Within rev-vdW-DF2, the reaction Sc(Me-amd)Cp2* → Sc(CH3NC(CH3)NCH2)Cp2* + H* on Al/Sc-terminated Al3Sc(111) precovered with 2.0 (Cp) per nm² (2.03 nm² cell, Me-amd: N,N'-dimethylacetamidinate) (remark: this method missed its lab check on clean surfaces' barriers; any barrier to entering the layer is left out) is found to have a TS energy vs. gas-phase reactant of 0.10 eV. Within optB88-vdW//rev-vdW-DF2, the reaction Ru(CH2CHCH2)2(cod)* → Ru(CH2CHCH2)(cod)* + CH2CHCH2* on Ru(0001) precovered with 7.5 O per nm² (1.59 nm² cell, cod: 1,5-cyclooctadiene) (remark: the same calculation in rev-vdW-DF2 missed its lab check on clean surfaces' barriers; any barrier to entering the layer is left out; the saddle is mainly another motion than the bond's breaking) is found to have a TS energy vs. gas-phase reactant of -0.52 eV. Within rev-vdW-DF2, the reaction CH3OH* → CH2OH* + H* on Rh(211) precovered with 1.7 acac per nm² (1.78 nm² cell, acac: acetylacetonate) (remark: this method missed its lab check on clean surfaces' barriers; the barrier may be too high, as the path starts above the reactants' lowest state; any barrier to entering the layer is left out) is found to have a TS energy vs. gas-phase reactant of -0.32 eV. the surface reaction SiCl$_{4}$* → SiCl$_{3}$* + Cl* over Si-terminated CoSi$_{2}$(111) with a preadsorbed cyclopentadienyl density of 3.4 per nm² (lateral cell area: 1.49 nm²) was studied in RPBE//rev-vdW-DF2 (remark: the barrier may be too high, as the path starts above the reactants' lowest state; the surface itself rearranges; the layer rearranges into a higher form than its reference, and a lower one may exist; the search may have missed a lower arrangement of the layer; the barrier may be too low, as DFT didn't follow the whole path), where its TS energy vs. gas-phase reactant equals 2.32 eV. the reaction SiH3N(CH3)2* → N(CH3)2* + SiH3* on Si-terminated IrSi(011) (axes b < a < c) precovered with 5.1 F per nm² (lateral cell area: 1.57 nm²) was studied in r²SCAN+rVV10//rev-vdW-DF2 (remark: the same calculation in rev-vdW-DF2 missed its lab check on clean surfaces' barriers; the surface itself rearranges; any barrier to entering the layer is left out; only an estimate, as no saddle converged), where its TS energy vs. gas-phase reactant equals -0.43 eV. the reaction Ir(CH2CHCHCH2)(Cp)* → Ir(CH2CHCCH2)(Cp)* + H* on Ir(111) precovered with 7.4 O per nm² (lateral cell area: 1.61 nm²) was studied in rev-vdW-DF2 (remark: this method missed its lab check on clean surfaces' barriers; any barrier to entering the layer is left out), where its TS energy vs. gas-phase reactant equals -0.60 eV. Within optB88-vdW//rev-vdW-DF2, the surface reaction Rh(CH$_{2}$CHCH$_{2}$)(CO)$_{2}$* → Rh(CH$_{2}$CHCH)(CO)$_{2}$* + H* over MnP-structured RhSi(011), Si-terminated, axes b < a < c, with a preadsorbed Rh density of 20.2 per nm² (lateral cell area: 1.58 nm²) (remark: the same calculation in rev-vdW-DF2 missed its lab check on clean surfaces' barriers; the barrier may be too high, as the path starts above the reactants' lowest state) is found to have a TS energy vs. gas-phase reactant of -3.49 eV. Within rev-vdW-DF2, the reaction MoO2F2* → MoOF2* + O* on Mo(110) precovered with 10.7 O per nm² (1.12 nm² cell) (remark: this method missed its lab check on clean surfaces' barriers; the layer has a lower arrangement that the search missed; the barrier may be far too high, as the path may not begin at the reactant's lowest pose; the layer rearranges into a higher form than its reference, and a lower one may exist) is found to have a TS energy vs. gas-phase reactant of -1.57 eV. Within RPBE//rev-vdW-DF2, the reaction SiH4* → SiH3* + H* on Si-terminated PtSi(011) (axes b < a < c) precovered with 17.7 Pt per nm² (1.58 nm² cell) (remark: the saddle has no imaginary mode on a rigid slab) is found to have a TS energy vs. gas-phase reactant of 0.33 eV. Within RPBE//rev-vdW-DF2, adsorbed SiF$_{3}$N(CH$_{3}$)$_{2}$ splitting into adsorbed N(CH$_{3}$)$_{2}$ and SiF$_{3}$ on tetragonal MoSi$_{2}$(110) with Mo/Si termination (remark: DFT didn't follow the whole path) is found to have a TS energy vs. gas-phase reactant of 1.00 eV. Within RPBE//rev-vdW-DF2, the reaction Ni(CH2CHCH2)(Cp)* → Ni(CH2CHCH)(Cp)* + H* on Si-terminated NiSi2(111) precovered with 5.2 CH3 per nm² (1.15 nm² cell) is found to have a TS energy vs. gas-phase reactant of 2.47 eV. Within RPBE//rev-vdW-DF2, WOCl$_{4}$(ads) → WCl$_{4}$(ads) + O(ads) on Si-terminated tetragonal WSi$_{2}$(112), CH$_{3}$-precovered at 4.8 nm⁻² (lateral cell area: 1.24 nm²) is found to have a TS energy vs. gas-phase reactant of 2.31 eV. the reaction MoBr4* → MoBr3* + Br* on Si-terminated Mo3Si(110) precovered with 14.8 H per nm² (1.35 nm² cell) was studied in RPBE//rev-vdW-DF2 (remark: the layer rearranges into a higher form than its reference, and a lower one may exist), where its TS energy vs. gas-phase reactant equals -0.62 eV and its ΔE$_{a}$,app (covered − clean), with gas-phase reference states equals 0.80 eV. the HCl* → Cl* + H* step on Al-terminated Al$_{3}$Ta(110) carrying a preadsorbed chlorine density of 8.6 per nm² (lateral cell area: 1.4 nm²) was studied in RPBE//rev-vdW-DF2 (remark: the layer has a lower arrangement that the search missed; the surface itself rearranges; may include a further rebuilding of the surface), where its TS energy vs. gas-phase reactant equals 1.23 eV and its ΔE$_{a}$,app (covered − clean), with gas-phase reference states equals 1.03 eV. Within RPBE//rev-vdW-DF2, the reaction SiH3N(CH3)2* → N(CH3)2* + SiH3* on Ni-terminated δ-Ni2Si(100) (axes b < a < c) precovered with 5.7 CO per nm² (lateral cell area: 1.05 nm²) (remark: the layer rearranges into a higher form than its reference, and a lower one may exist; only an estimate, as no saddle converged) is found to have a TS energy vs. gas-phase reactant of 1.12 eV and a ΔE$_{a}$,app (covered − clean), with gas-phase reference states of 1.22 eV. Within optB88-vdW//rev-vdW-DF2, the reaction Co(CH$_{2}$CHCH$_{2}$)(CO)$_{3}$* → Co(CH$_{2}$CHCH$_{2}$)(CO)$_{2}$* + CO* on Co/Si-terminated CoSi(100) precovered with 15.4 H per nm² (lateral cell area: 1.56 nm²) (remark: the same calculation in rev-vdW-DF2 missed its lab check on clean surfaces' barriers) is found to have a TS energy vs. gas-phase reactant of -0.47 eV. Within optB88-vdW//rev-vdW-DF2, the reaction Cu(Me-amd)* → Cu* + Me-amd* on Al-terminated θ-CuAl2(001) precovered with 16.4 H per nm² (1.46 nm² cell, Me-amd: N,N'-dimethylacetamidinate) (remark: the same calculation in rev-vdW-DF2 missed its lab check on clean surfaces' barriers; the saddle has no imaginary mode on a rigid slab; the surface itself rearranges; the layer rearranges into a higher form than its reference, and a lower one may exist; the search may have missed a lower arrangement of the layer; may include a further rebuilding of the surface) is found to have a TS energy vs. gas-phase reactant of -4.08 eV. SiHCl$_{3}$* → SiCl$_{3}$* + H* on Ru/Si-terminated CsCl-type RuSi(110) with 12.3 O/nm² preadsorbed (lateral cell area: 0.97 nm²) was studied in optB88-vdW//rev-vdW-DF2 (remark: the same calculation in rev-vdW-DF2 missed its lab check on clean surfaces' barriers; the layer has a lower arrangement that the search missed; the barrier may be too high, as the path starts above the reactants' lowest state; the surface itself rearranges; counts from the reactant's rearranged layer; the top may be too high, as its layer is in a higher form than the reactant's; the search may have missed a lower arrangement of the layer; may include a further rebuilding of the surface), where its TS energy vs. gas-phase reactant equals 1.35 eV. Within r²SCAN+rVV10//rev-vdW-DF2, the surface dissociation step SiCl$_{2}$I$_{2}$* + * → SiClI$_{2}$* + Cl* on Si/Ti-terminated Ti$_{5}$Si$_{3}$(0001) (remark: the same calculation in rev-vdW-DF2 missed its lab check; run without spin, with rev-vdW-DF2's change with spin added; the program warned about an electronic state; it probably has a faster way to split; only an estimate, as no saddle converged; a reactant or product has no intact minimum) is found to have a TS energy vs. gas-phase reactant of -2.88 eV. Nb(CH$_{3}$)$_{3}$Cl$_{2}$* → Nb(CH$_{3}$)$_{2}$Cl$_{2}$* + CH$_{3}$* on Cl-precovered, Si-terminated NbSi$_{2}$(10$\bar{1}$2) (7.8 Cl/nm²) (lateral cell area: 1.53 nm²) was studied in r²SCAN+rVV10//rev-vdW-DF2 (remark: the same calculation in rev-vdW-DF2 missed its lab check on clean surfaces' barriers; the layer has a lower arrangement that the search missed; the surface itself rearranges; any barrier to entering the layer is left out; DFT didn't follow the whole path), where its TS energy vs. gas-phase reactant equals 0.11 eV. SiI$_{2}$* dissociation to SiI* + I* over Si-precovered, Si-terminated TaSi$_{2}$(10$\bar{1}$2) (15.7 adatoms/nm²) (lateral cell area: 1.53 nm²) was studied in rev-vdW-DF2 (remark: this method missed its lab check on clean surfaces' barriers; the barrier may be too high, as the path starts above the reactants' lowest state; counts from the reactant's rearranged layer; the top may be too high, as its layer is in a higher form than the reactant's; the layer is metastable), where its TS energy vs. gas-phase reactant equals -2.07 eV. the dissociation step *SiH$_{2}$(CH$_{3}$)$_{2}$ → *SiH$_{2}$CH$_{3}$ + *CH$_{3}$ on the (111) facet of Pt was studied in r²SCAN+rVV10//rev-vdW-DF2 (remark: the same calculation in rev-vdW-DF2 missed its lab check; the path may rise further; it probably has a faster way to split; only an estimate, as no saddle converged; a reactant or product has no intact minimum; further bonds break past the saddle), where its TS energy vs. gas-phase reactant equals -0.36 eV. Cl loss from Al(CH$_{3}$)$_{2}$Cl* to give Al(CH$_{3}$)$_{2}$* and Cl* on the Al-terminated (110) facet of Al$_{3}$Ti already carrying 15.0 F adatoms per nm² (lateral cell area: 1.4 nm²) was studied in rev-vdW-DF2 (remark: this method missed its lab check on clean surfaces' barriers; the layer has a lower arrangement that the search missed; the surface itself rearranges; the layer rearranges into a higher form than its reference, and a lower one may exist; may include a further rebuilding of the surface; any barrier to entering the layer is left out; only an estimate, as no saddle converged), where its TS energy vs. gas-phase reactant equals -1.04 eV. cyclo[CH(CH$_{2}$CH$_{3}$)CH$_{2}$CH$_{2}$CH$_{2}$CH$_{2}$]* → cyclo[C(CH$_{2}$CH$_{3}$)CH$_{2}$CH$_{2}$CH$_{2}$CH$_{2}$]* + H* on Al/Ru-terminated RuAl(110) was studied in RPBE//rev-vdW-DF2, where its TS energy vs. gas-phase reactant equals 1.49 eV. Within RPBE//rev-vdW-DF2, the reaction Ti(CH3)Cl3* → Ti(CH2)Cl3* + H* on Al-terminated γ-TiAl(110) precovered with 8.8 CH3 per nm² (lateral cell area: 1.37 nm²) (remark: the layer has a lower arrangement that the search missed; the surface itself rearranges; the search may have missed a lower arrangement of the layer; may include a further rebuilding of the surface; the layer is metastable; any barrier to entering the layer is left out; only an estimate, as no saddle converged) is found to have a TS energy vs. gas-phase reactant of 3.10 eV.